When NH3 adsorbed on a full inhibitor layer of bis(dimethylamino)dimethylsilane (bound by SiMe2(NMe2)2 + H* → SiC4H12N* + C2H7N; 0.7 per nm²) on methylated a-SiO2 (SiOCH model) with 2.8 Si-CH3 and 1.4 OH per nm² (1.45 nm² cell) is calculated with optB88-vdW//r²SCAN+rVV10 (remark: r2SCAN+rVV10 missed its lab check on layers' densities and losses; one patch of a glass that a learned potential made; the slab may have a lower form), the ΔE_ads for the molecularly adsorbed state (negative = stable) is -0.42 eV.
We ran rev-vdW-DF2//r²SCAN+rVV10 on (1,3-cyclohexadiene)(p-cymene)ruthenium adsorbed on a full inhibitor layer of bis(dimethylamino)dimethylsilane (bound by SiMe2(NMe2)2 → SiC6H17N2* + ½ H2; 1.9 per nm²) on bare Ru(0001) (1.57 nm² cell) (remark: not checked against measurements) and found that its ΔE_ads for the molecularly adsorbed state (negative = stable) is -0.64 eV.